Simulation summary

formula; symmetry; method; remark; magnetic moment per atom [μB/atom]
IrPSe; Pca21; HSE06+D3; -; 0.00
LaZrF7; Cmcm; PBE0; -; 0.00
BaLaNiRuO6; Cm; r2SCAN+U; -; 0.00
CaNi(CN)2; Cm; r2SCAN+rVV10; -; 0.00
Na5LiO2Te; P4/mmm; DFT-PBE; -; 0.00
Ag2BaSnS4; I222; vdW-DF-cx; -; 0.00
Hf4CoP; P4/mcc; DFT-r2SCAN; -; 0.00
U5Ru6Ge6; Im-3m; DFT-PBE; -; 0.49
YSiBO5; P31; DFT-r2SCAN; -; 0.00
Rb2Se2; P-62m; HSEsol; -; 0.00
GdMg3Ir5B; P2/m; DFT-r2SCAN; -; 0.00
RhPd8Pb; Amm2; DFT-PBE; -; 0.00
NaAs3O4Cl2; P1; r2SCANh; -; 0.00
EuMoO4; I41/a; DFT-PBE; -; 1.17
o-LiMnO2; -; r2SCANh; -; 0.00
Fe3Mo2O10; P-1; r2SCAN+U; -; 0.00
SmSCl; Pmmn; vdW-DF-cx; 4f moments left out; 0.00
Pb2FeMoO6; I4mm; r2SCAN+rVV10; -; 0.40
KYF4; Cmcm; DFT-r2SCAN; -; 0.00
Gd6InSn; Fm-3m; DFT-r2SCAN; -; 5.91
HgZn2FeS4; P-4m2; DFT-r2SCAN; -; 0.00
K3NiSiO5; P1; r2SCAN+U; the magnetic order is undecided; 0.10
CoFe2TcO6; R32; r2SCAN+U; -; 0.00
Ba3CaRu2O9; P-3m1; DFT-r2SCAN; -; 0.00
Mg3Ru2; P4132; DFT-r2SCAN; -; 0.00
TmAgSn2Te4; Cmmm; DFT-r2SCAN; 4f moments left out; 0.00
Gd2Ge2WSiO12; C2; PBE+U; the magnetic order is undecided; 0.78
Zr2Ge; I4/mcm; DFT-r2SCAN; -; 0.00
CuMn2O4; C2/m; DFT-r2SCAN; the magnetic order is undecided; 0.00
UW3N6; P63/mcm; DFT-r2SCAN; -; 0.00
CdMoTeO6; P-421m; r2SCAN+D4; -; 0.00
CsMn2F6; I-4m2; r2SCAN+U; -; 0.00